Computed values

Calculations on tetragonal Al4 As2 N1 P1 [I-4] with RPA@r2SCAN yield an enthalpy of formation of -0.79 eV/atom.

Calculations on hexagonal La2O3 [P-3m1] (+1.6% biaxial strain in the (10-10) plane) with LDA (VWN) yield a calculated Eg (direct) of 3.828 eV. Experiment gives La2O3 (C-form, Ia-3) an optical gap of 5.6 eV (film, onset of strong absorption, UV absorption edge).

Calculations on trigonal magnesium zinc telluride Mg5ZnTe6 [P-31m] (-1% uniaxial strain along [0001]) with DFT (PBEsol) (remark: without LO-TO splitting) yield a highest optical phonon frequency at Γ of 295 1/cm.

With PET-OMAD-S (machine-learned potential), we obtain for hexagonal rubidium sodium phosphide Rb2NaP [P6_3/mmc] (+1.5% biaxial strain in the (0001) plane, other dimensions held) a minimum optical phonon frequency ω_min at the Γ point (imaginary modes negative) of 52.63 1/cm.

With hybrid DFT (HSE06), we obtain for tetragonal lead carbide Pb2C [I-4m2] a DOS near EF (about ±0.2 eV) of 0.369 states/eV per atom.

Calculations on In4Se3 [R-3m] with DFT (PBEsol) yield a bulk modulus B of 44 GPa.

With PET-OMAD-S (machine-learned potential), we obtain for cubic iron monosilicide [Pm-3m] a volume per atom of 10.2 Å³ per atom.

Calculations on monoclinic C3 S1 Se2 Y6 [C2/m] (at 1.5 GPa) with vdW-DF3-opt1 yield a volume per atom of 19.0 Å³ per atom.

Calculations on tetragonal TaMo2Ga intermetallic [P4/mmm] with r2SCAN+rVV10 yield an enthalpy of formation of -0.09 eV/atom.

With PET-OMAD-S (machine-learned potential), we obtain for orthorhombic As1 Ga1 In1 N1 [Pmn2_1] an aggregate shear-wave velocity VS of 2.728 km s⁻¹ and a θD^el of 341.4 K.

With DFT (PBEsol), we obtain for tetragonal hafnium zirconium carbide Hf3ZrC4 [I4/mmm] an enthalpy of formation of -0.99 eV/atom.

Calculations on monoclinic strontium calcium germanide SrCa3Ge4 [Cm] with hybrid DFT (HSE06) yield a calculated energy band gap of 0.00 eV.

With MS1, we obtain for tetragonal scandium zirconium aluminum carbide Sc2ZrAlC [P4/mmm] a DOS near EF (about ±0.2 eV) of 0.382 states/eV per atom.

With DFT (LDA), we obtain for cubic B1 Ga3 N4 [P-43m] a highest zone-center phonon frequency of the computed cell of 751.6 1/cm.

Calculations on trigonal C1 N4 Nb1 Ta4 [P3m1] with MACE-MPA-0 (machine-learned potential) yield a single-crystal elastic constant C44 of 89.66 GPa, a Poisson's ratio from the Hill-averaged bulk and shear moduli of 0.328, an isotropic aggregate VP of 6.370 km s⁻¹, an aggregate shear-wave velocity VS of 3.224 km s⁻¹ and a θD^el of 483.8 K.

With hybrid DFT (HSE06), we obtain for orthorhombic scandium(III) sulfide [Pbcn] a minimum optical phonon frequency ω_min at the Γ point (imaginary modes negative) of 65.32 1/cm.

Calculations on B8 aluminum phosphide with hybrid DFT (HSE06) yield a volume per atom of 15.9 Å³ per atom.

With DFT (r2SCAN), we obtain for CaIrO3-type magnesium metagermanate (-0.5% biaxial strain in the (100) plane) a minimum optical phonon frequency ω_min at the Γ point (imaginary modes negative) of 128.4 1/cm, an average ε∞ of 3.641 and a long-wavelength refractive index n∞ averaged over polarisation directions of 1.908. In the lab, unstrained MgGeO3 (phase not stated) shows a refractive index of 1.741 (at 589 nm, least principal value).

Calculations on orthorhombic Ti4Mo3Rh intermetallic [Pmmm] with BEEF-vdW (remark: doubtful: it includes the strain energy of another functional's geometry) yield an enthalpy of formation of -0.28 eV/atom.

Calculations on W3Si4 [I4/mmm] with PET-OMat-S (machine-learned potential) yield a polycrystalline shear modulus in the Voigt-Reuss-Hill approximation of 154.7 GPa, a Hill Young's modulus EH of 376.4 GPa, a single-crystal elastic constant C11 of 343.0 GPa, a single-crystal elastic constant C12 of 168.9 GPa, a single-crystal elastic constant C13 of 137.0 GPa and a single-crystal elastic constant C33 of 428.0 GPa.

With DFT (LDA), we obtain for tetragonal TiAg5 intermetallic [P4/mmm] a DOS near EF (about ±0.2 eV) of 0.670 states/eV per atom.

Calculations on tetragonal NiSn4 intermetallic [I4/mmm] (+2.4% biaxial strain in the (001) plane, other dimensions held) with hybrid DFT (HSE06) (remark: without LO-TO splitting) yield a highest optical phonon frequency at Γ of 154 1/cm.

With HSE12s, we obtain for cubic Mo6IrAl intermetallic [Pm-3] a calculated energy band gap of 0.00 eV.

Calculations on orthorhombic Cd4 S3 Se1 [Amm2] with hybrid DFT (HSE06) yield a calculated energy band gap of 2.02 eV.

With GFN1-xTB (tight binding), we obtain for orthorhombic Ge3 Si1 Sn2 [Imm2] a volume per atom of 26.5 Å³ per atom.

Calculations on cubic magnesium hafnium nitride MgHf3N [Pm-3m] with DFT (PBEsol) yield a bulk modulus B of 149 GPa.

With DFT (r2SCAN), we obtain for cubic francium barium strontium fluoride Fr2BaSrF6 [Fm-3m] (-1% biaxial strain in the (111) plane) a volume per atom of 23.7 Å³ per atom.

Calculations on tetragonal Pb4 S3 Se1 [I4/mmm] with DFT (r2SCAN) yield a hole effective mass (harmonic mean over directions) of 0.138 m0.

With DFT (PBEsol), we obtain for orthorhombic PdAuCuIn intermetallic [Pmmm] a room-temperature resistivity of 7.9 μΩ·cm.

Calculations on orthorhombic C1 Si2 Sn1 [Fmm2] with MS1 yield an enthalpy of formation of 0.45 eV/atom.

With hybrid DFT (HSE06), we obtain for Ca3IrC4 [C2/m] (remark: without LO-TO splitting) a highest optical phonon frequency at Γ of 1742 1/cm.

With DFT (PBEsol), we obtain for Gd3ScO [Pm-3m] (-2.4% biaxial strain in the (001) plane) (remark: not the ground state) a magnetic moment per atom of 4.31 μB per atom.